transition-state theory with Eckart tunneling on CCSD(T)//ωB97X-D3(BJ) run on the gas-phase oxidative addition MoHCp(CO)2 + H2 → MoH3Cp(CO)2 (remark: the same calculation in ωB97M-V missed its lab check on rates; in ωB97M-V at 300 °C it's limited by collisions, so only an upper bound; overstated, as the saddle lies below the reactants; may be far slower at low pressure; its basis overbinds saddles with such heavy atoms, so the barrier is probably too low) finished: log10 of the rate constant in cm³ molecule⁻¹ s⁻¹ (100 °C, high-pressure limit) = -8.8, log10 of the rate constant in cm³ molecule⁻¹ s⁻¹ (200 °C, high-pressure limit) = -8.8, log10 of the rate constant in cm³ molecule⁻¹ s⁻¹ (300 °C, high-pressure limit) = -8.7, log10 of the rate constant in cm³ molecule⁻¹ s⁻¹ (400 °C, high-pressure limit) = -8.7
transition-state theory with Eckart tunneling on PBE0-D3(BJ)//ωB97X-D3(BJ) run on gas-phase ligand exchange Ir(acac)(cod) + TiCl4 → Ir(cod)Cl + Ti(acac)Cl3, acac: acetylacetonate, cod: 1,5-cyclooctadiene (remark: not checked against measurements; overstated, as the saddle lies below the reactants) finished: log10 of the rate constant in cm³ molecule⁻¹ s⁻¹ (100 °C, high-pressure limit) = -16.1, log10 of the rate constant in cm³ molecule⁻¹ s⁻¹ (200 °C, high-pressure limit) = -16.1, log10 of the rate constant in cm³ molecule⁻¹ s⁻¹ (300 °C, high-pressure limit) = -16.1, log10 of the rate constant in cm³ molecule⁻¹ s⁻¹ (400 °C, high-pressure limit) = -16.0
transition-state theory with Eckart tunneling on PW6B95-D3(BJ)//ωB97X-D3(BJ) run on the gas-phase ligand exchange SnH2(CH3)2 + BH3 → SnH3(CH3) + BH2CH3 (remark: not checked against measurements) finished: log10 of the rate constant in cm³ molecule⁻¹ s⁻¹ (100 °C, high-pressure limit) = -16.8, log10 of the rate constant in cm³ molecule⁻¹ s⁻¹ (200 °C, high-pressure limit) = -16.1, log10 of the rate constant in cm³ molecule⁻¹ s⁻¹ (300 °C, high-pressure limit) = -15.5, log10 of the rate constant in cm³ molecule⁻¹ s⁻¹ (400 °C, high-pressure limit) = -15.1
transition-state theory with Eckart tunneling on r²SCAN-D4//ωB97X-D3(BJ) run on vapor-phase protonolysis of Nb(N(CH3)2)5 with H2O2, yielding Nb(N(CH3)2)4(OOH) + HN(CH3)2 (remark: the same calculation in ωB97M-V missed its lab check on rates; part of the path wasn't followed, so the barrier may be higher; overstated, as the saddle lies below the reactants) finished: log10 of the rate constant in cm³ molecule⁻¹ s⁻¹ (100 °C, high-pressure limit) = -10.0, log10 of the rate constant in cm³ molecule⁻¹ s⁻¹ (200 °C, high-pressure limit) = -11.0, log10 of the rate constant in cm³ molecule⁻¹ s⁻¹ (300 °C, high-pressure limit) = -11.7, log10 of the rate constant in cm³ molecule⁻¹ s⁻¹ (400 °C, high-pressure limit) = -12.2
transition-state theory with Eckart tunneling on PW6B95-D3(BJ)//ωB97X-D3(BJ) run on gas-phase ligand exchange via proton transfer PtF6 + (CH3)2NNH2 → Pt(CH3N(CH3)NH)F5 + HF (remark: the same calculation in ωB97M-V missed its lab check on rates; in ωB97M-V at 300 °C it's limited by collisions, so only an upper bound; one step's saddle wasn't found in DFT; needs a change of spin, so may be far slower; overstated, as the saddle lies below the reactants; a path in another spin may be far faster; strong spin-orbit coupling is left out) finished: log10 of the rate constant in cm³ molecule⁻¹ s⁻¹ (100 °C, singlet path, high-pressure limit) = -9.5, log10 of the rate constant in cm³ molecule⁻¹ s⁻¹ (200 °C, singlet path, high-pressure limit) = -9.5, log10 of the rate constant in cm³ molecule⁻¹ s⁻¹ (300 °C, singlet path, high-pressure limit) = -9.4, log10 of the rate constant in cm³ molecule⁻¹ s⁻¹ (400 °C, singlet path, high-pressure limit) = -9.4
transition-state theory with Eckart tunneling on ωB97M-V//ωB97X-D3(BJ) run on the gas-phase ligand exchange SiH2(OCH3)2 + BH3 → SiH3OCH3 + BH2OCH3 (remark: not checked against measurements; overstated, as the saddle lies below the reactants) finished: log10 of the rate constant in cm³ molecule⁻¹ s⁻¹ (100 °C, high-pressure limit) = -13.0, log10 of the rate constant in cm³ molecule⁻¹ s⁻¹ (200 °C, high-pressure limit) = -13.2, log10 of the rate constant in cm³ molecule⁻¹ s⁻¹ (300 °C, high-pressure limit) = -13.3, log10 of the rate constant in cm³ molecule⁻¹ s⁻¹ (400 °C, high-pressure limit) = -13.3
transition-state theory with Eckart tunneling on PW6B95-D3(BJ)//ωB97X-D3(BJ) run on protonolysis reaction RuOF3I(g) + HI(g) → RuOF2I2(g) + HF(g) (remark: the same calculation in ωB97M-V missed its lab check on rates) finished: log10 of the rate constant in cm³ molecule⁻¹ s⁻¹ (100 °C, high-pressure limit) = -18.0, log10 of the rate constant in cm³ molecule⁻¹ s⁻¹ (200 °C, high-pressure limit) = -17.2, log10 of the rate constant in cm³ molecule⁻¹ s⁻¹ (300 °C, high-pressure limit) = -16.5, log10 of the rate constant in cm³ molecule⁻¹ s⁻¹ (400 °C, high-pressure limit) = -16.1
transition-state theory with Eckart tunneling on CCSD(T)//ωB97X-D3(BJ) run on protonolysis reaction MoHCl4(g) + H2(g) → MoH2Cl3(g) + HCl(g) (remark: the same calculation in ωB97M-V missed its lab check on rates; a lower saddle may exist; its basis overbinds saddles with such heavy atoms, so the barrier is probably too low) finished: log10 of the rate constant in cm³ molecule⁻¹ s⁻¹ (100 °C, high-pressure limit) = -25.1, log10 of the rate constant in cm³ molecule⁻¹ s⁻¹ (200 °C, high-pressure limit) = -22.4, log10 of the rate constant in cm³ molecule⁻¹ s⁻¹ (300 °C, high-pressure limit) = -20.5, log10 of the rate constant in cm³ molecule⁻¹ s⁻¹ (400 °C, high-pressure limit) = -19.2
transition-state theory with Eckart tunneling on r²SCAN-D4//ωB97X-D3(BJ) run on gas-phase ligand exchange PtH(CH3)2Cp + SiH4 → PtH2(CH3)Cp + SiH3CH3 (remark: not checked against measurements) finished: log10 of the rate constant in cm³ molecule⁻¹ s⁻¹ (100 °C, high-pressure limit) = -38.1, log10 of the rate constant in cm³ molecule⁻¹ s⁻¹ (200 °C, high-pressure limit) = -33.0, log10 of the rate constant in cm³ molecule⁻¹ s⁻¹ (300 °C, high-pressure limit) = -29.7, log10 of the rate constant in cm³ molecule⁻¹ s⁻¹ (400 °C, high-pressure limit) = -27.4
transition-state theory with Eckart tunneling on PBE0-D3(BJ)//ωB97X-D3(BJ) run on gas-phase ligand-exchange reaction Rh(acac)(1,5-cod) + BCl3 → Rh(1,5-cod)Cl + BCl2OC(CH3)(CHC(CH3)(O)), acac: acetylacetonate, cod: 1,5-cyclooctadiene (remark: not checked against measurements; overstated, as the saddle lies below the reactants) finished: log10 of the rate constant in cm³ molecule⁻¹ s⁻¹ (100 °C, high-pressure limit) = -14.6, log10 of the rate constant in cm³ molecule⁻¹ s⁻¹ (200 °C, high-pressure limit) = -14.7, log10 of the rate constant in cm³ molecule⁻¹ s⁻¹ (300 °C, high-pressure limit) = -14.8, log10 of the rate constant in cm³ molecule⁻¹ s⁻¹ (400 °C, high-pressure limit) = -14.9
transition-state theory with Eckart tunneling on ωB97M-V//ωB97X-D3(BJ) run on MoCl4 + GeH4 → MoH(GeH3)Cl4 (gas phase, oxidative addition) (remark: this method missed its lab check on rates; part of the path wasn't followed, so the barrier may be higher; needs a change of spin, so may be far slower; may be far slower at low pressure; a path in another spin may be far faster) finished: log10 of the rate constant in cm³ molecule⁻¹ s⁻¹ (100 °C, singlet path, high-pressure limit) = -33.3, log10 of the rate constant in cm³ molecule⁻¹ s⁻¹ (200 °C, singlet path, high-pressure limit) = -29.1, log10 of the rate constant in cm³ molecule⁻¹ s⁻¹ (300 °C, singlet path, high-pressure limit) = -26.3, log10 of the rate constant in cm³ molecule⁻¹ s⁻¹ (400 °C, singlet path, high-pressure limit) = -24.3
transition-state theory with Eckart tunneling on r²SCAN-D4//ωB97X-D3(BJ) run on O-atom transfer Pt(CH2CHCH2)2(g) + N2O(g) → PtO(CH2CHCH2)2(g) + N2(g) (remark: the same calculation in ωB97M-V missed its lab check on rates; a far lower saddle may exist) finished: log10 of the rate constant in cm³ molecule⁻¹ s⁻¹ (100 °C, high-pressure limit) = -38.1, log10 of the rate constant in cm³ molecule⁻¹ s⁻¹ (200 °C, high-pressure limit) = -32.6, log10 of the rate constant in cm³ molecule⁻¹ s⁻¹ (300 °C, high-pressure limit) = -29.0, log10 of the rate constant in cm³ molecule⁻¹ s⁻¹ (400 °C, high-pressure limit) = -26.4
transition-state theory with Eckart tunneling on CCSD(T)//ωB97X-D3(BJ) run on protonolysis reaction Ru(OH)Cl3(g) + H2O(g) → Ru(OH)2Cl2(g) + HCl(g) (remark: the same calculation in ωB97M-V missed its lab check on rates; its basis overbinds saddles with such heavy atoms, so the barrier is probably too low) finished: log10 of the rate constant in cm³ molecule⁻¹ s⁻¹ (100 °C, high-pressure limit) = -14.6, log10 of the rate constant in cm³ molecule⁻¹ s⁻¹ (200 °C, high-pressure limit) = -14.4, log10 of the rate constant in cm³ molecule⁻¹ s⁻¹ (300 °C, high-pressure limit) = -14.3, log10 of the rate constant in cm³ molecule⁻¹ s⁻¹ (400 °C, high-pressure limit) = -14.1
transition-state theory with Eckart tunneling on PBE0-D3(BJ)//ωB97X-D3(BJ) run on protonolysis reaction GeH2I2(g) + HI(g) → GeHI3(g) + H2(g) (remark: the same calculation in ωB97M-V missed its lab check on rates) finished: log10 of the rate constant in cm³ molecule⁻¹ s⁻¹ (100 °C, high-pressure limit) = -33.0, log10 of the rate constant in cm³ molecule⁻¹ s⁻¹ (200 °C, high-pressure limit) = -28.8, log10 of the rate constant in cm³ molecule⁻¹ s⁻¹ (300 °C, high-pressure limit) = -26.0, log10 of the rate constant in cm³ molecule⁻¹ s⁻¹ (400 °C, high-pressure limit) = -24.0
transition-state theory with Eckart tunneling on PBE0-D3(BJ)//ωB97X-D3(BJ) run on NiCl2 + SiH(CH3)3 → NiHCl + SiCl(CH3)3 (gas-phase ligand exchange) (remark: not checked against measurements) finished: log10 of the rate constant in cm³ molecule⁻¹ s⁻¹ (100 °C, high-pressure limit) = -17.3, log10 of the rate constant in cm³ molecule⁻¹ s⁻¹ (200 °C, high-pressure limit) = -16.5, log10 of the rate constant in cm³ molecule⁻¹ s⁻¹ (300 °C, high-pressure limit) = -16.0, log10 of the rate constant in cm³ molecule⁻¹ s⁻¹ (400 °C, high-pressure limit) = -15.6
transition-state theory with Eckart tunneling on ωB97M-V//ωB97X-D3(BJ) run on gas-phase ligand exchange Hf(N(CH3)2)3Cp + SiH2Cl2 → Hf(N(CH3)2)2CpCl + SiH2ClN(CH3)2 (remark: not checked against measurements; overstated, as the saddle lies below the reactants) finished: log10 of the rate constant in cm³ molecule⁻¹ s⁻¹ (100 °C, high-pressure limit) = -18.2, log10 of the rate constant in cm³ molecule⁻¹ s⁻¹ (200 °C, high-pressure limit) = -18.0, log10 of the rate constant in cm³ molecule⁻¹ s⁻¹ (300 °C, high-pressure limit) = -17.9, log10 of the rate constant in cm³ molecule⁻¹ s⁻¹ (400 °C, high-pressure limit) = -17.8
transition-state theory with Eckart tunneling on ωB97M-V//ωB97X-D3(BJ) run on protonolysis reaction HfFI3(g) + HF(g) → HfF2I2(g) + HI(g) (remark: this method missed its lab check on rates) finished: log10 of the rate constant in cm³ molecule⁻¹ s⁻¹ (100 °C, high-pressure limit) = -12.8, log10 of the rate constant in cm³ molecule⁻¹ s⁻¹ (200 °C, high-pressure limit) = -12.8, log10 of the rate constant in cm³ molecule⁻¹ s⁻¹ (300 °C, high-pressure limit) = -12.7, log10 of the rate constant in cm³ molecule⁻¹ s⁻¹ (400 °C, high-pressure limit) = -12.6
transition-state theory with Eckart tunneling on ωB97M-V//ωB97X-D3(BJ) run on protonolysis reaction Al(C2H5)3(g) + PH3(g) → Al(C2H5)2(PH2)(g) + C2H6(g) (remark: this method missed its lab check on rates) finished: log10 of the rate constant in cm³ molecule⁻¹ s⁻¹ (100 °C, high-pressure limit) = -25.1, log10 of the rate constant in cm³ molecule⁻¹ s⁻¹ (200 °C, high-pressure limit) = -22.7, log10 of the rate constant in cm³ molecule⁻¹ s⁻¹ (300 °C, high-pressure limit) = -21.1, log10 of the rate constant in cm³ molecule⁻¹ s⁻¹ (400 °C, high-pressure limit) = -19.9
transition-state theory with Eckart tunneling on PW6B95-D3(BJ)//ωB97X-D3(BJ) run on NbH2F3 + SiH4 → NbH3F2 + SiH3F (gas-phase ligand exchange) (remark: not checked against measurements) finished: log10 of the rate constant in cm³ molecule⁻¹ s⁻¹ (100 °C, high-pressure limit) = -18.2, log10 of the rate constant in cm³ molecule⁻¹ s⁻¹ (200 °C, high-pressure limit) = -17.2, log10 of the rate constant in cm³ molecule⁻¹ s⁻¹ (300 °C, high-pressure limit) = -16.5, log10 of the rate constant in cm³ molecule⁻¹ s⁻¹ (400 °C, high-pressure limit) = -15.9
transition-state theory with Eckart tunneling on r²SCAN-D4//ωB97X-D3(BJ) run on gas-phase insertion TiCpCl3 + SiF2 → Ti(SiClF2)CpCl2 (remark: the same calculation in ωB97M-V missed its lab check on rates; overstated, as the saddle lies below the reactants; may be far slower at low pressure) finished: log10 of the rate constant in cm³ molecule⁻¹ s⁻¹ (100 °C, high-pressure limit) = -15.1, log10 of the rate constant in cm³ molecule⁻¹ s⁻¹ (200 °C, high-pressure limit) = -15.2, log10 of the rate constant in cm³ molecule⁻¹ s⁻¹ (300 °C, high-pressure limit) = -15.3, log10 of the rate constant in cm³ molecule⁻¹ s⁻¹ (400 °C, high-pressure limit) = -15.3
transition-state theory with Eckart tunneling on PW6B95-D3(BJ)//ωB97X-D3(BJ) run on Rh(Me-amd)(CO)2 + H2O → RhH(Me-amd)(OH)(CO)2 (oxidative addition, gas phase), Me-amd: N,N'-dimethylacetamidinate (remark: the same calculation in ωB97M-V missed its lab check on rates; may be far slower at low pressure) finished: log10 of the rate constant in cm³ molecule⁻¹ s⁻¹ (100 °C, high-pressure limit) = -39.0, log10 of the rate constant in cm³ molecule⁻¹ s⁻¹ (200 °C, high-pressure limit) = -33.7, log10 of the rate constant in cm³ molecule⁻¹ s⁻¹ (300 °C, high-pressure limit) = -30.1, log10 of the rate constant in cm³ molecule⁻¹ s⁻¹ (400 °C, high-pressure limit) = -27.6
transition-state theory with Eckart tunneling on CCSD(T)//ωB97X-D3(BJ) run on the gas-phase abstraction Si(CH3)4 + CH3 → Si(CH2)(CH3)3 + CH4 (remark: this method's rates of abstraction were about tenfold off measurements) finished: log10 of the rate constant in cm³ molecule⁻¹ s⁻¹ (100 °C, high-pressure limit) = -18.4, log10 of the rate constant in cm³ molecule⁻¹ s⁻¹ (200 °C, high-pressure limit) = -17.2, log10 of the rate constant in cm³ molecule⁻¹ s⁻¹ (300 °C, high-pressure limit) = -16.3, log10 of the rate constant in cm³ molecule⁻¹ s⁻¹ (400 °C, high-pressure limit) = -15.7
transition-state theory with Eckart tunneling on r²SCAN-D4//ωB97X-D3(BJ) run on the gas-phase ligand exchange Ta(CH3)3Cl2 + GeH4 → TaH(CH3)2Cl2 + GeH3CH3 (remark: not checked against measurements) finished: log10 of the rate constant in cm³ molecule⁻¹ s⁻¹ (100 °C, high-pressure limit) = -35.6, log10 of the rate constant in cm³ molecule⁻¹ s⁻¹ (200 °C, high-pressure limit) = -31.1, log10 of the rate constant in cm³ molecule⁻¹ s⁻¹ (300 °C, high-pressure limit) = -28.2, log10 of the rate constant in cm³ molecule⁻¹ s⁻¹ (400 °C, high-pressure limit) = -26.0
transition-state theory with Eckart tunneling on r²SCAN-D4//ωB97X-D3(BJ) run on gas-phase protolysis TaH3Cp2 + CH3C(O)OH → TaH3(CH3C(O)O)Cp + CpH (remark: the same calculation in ωB97M-V missed its lab check on rates; part of the path wasn't followed, so the barrier may be higher) finished: log10 of the rate constant in cm³ molecule⁻¹ s⁻¹ (100 °C, high-pressure limit) = -30.7, log10 of the rate constant in cm³ molecule⁻¹ s⁻¹ (200 °C, high-pressure limit) = -27.3, log10 of the rate constant in cm³ molecule⁻¹ s⁻¹ (300 °C, high-pressure limit) = -25.1, log10 of the rate constant in cm³ molecule⁻¹ s⁻¹ (400 °C, high-pressure limit) = -23.4